DFT results

## reaction Rh(EtCp)(chd)* → Rh(cyclo[CH2CHCHCHCHCH])(EtCp)* + H* on Rh(211) precovered with 11.2 H per nm², 1.78 nm² cell, chd: 1,3-cyclohexadiene
harmonic transition-state theory on r2SCAN+rVV10//rev-vdW-DF2 results
remark: the same calculation in rev-vdW-DF2 missed its lab check on clean surfaces' barriers; the barrier may be far too high, as the path may not begin at the reactant's lowest pose; only an estimate, as no saddle converged; the slab's lower magnetic state isn't used; may be too fast, as any rise to the separated fragments isn't counted; further bonds break past the saddle
log10 of the forward rate constant in s⁻¹ (200 °C): 4.9
log10 of the forward rate constant in s⁻¹ (300 °C): 6.4
log10 of the forward rate constant in s⁻¹ (400 °C): 7.5
log10 of the reaction probability per collision from the gas (300 °C, if the layer doesn't block it): 0.0

## dissociation of adsorbed Ir(CH2CHCH2) into Ir* and CH2CHCH2* on Ir(100)
harmonic transition-state theory on optB88-vdW//rev-vdW-DF2 results
remark: the same calculation in rev-vdW-DF2 missed its lab check on barriers; an earlier saddle may be higher
log10 of the forward rate constant in s⁻¹ (200 °C): 7.7
log10 of the forward rate constant in s⁻¹ (300 °C): 8.6
log10 of the forward rate constant in s⁻¹ (400 °C): 9.2
log10 of the backward rate constant in s⁻¹ (300 °C, per site at unit coverages): 8.4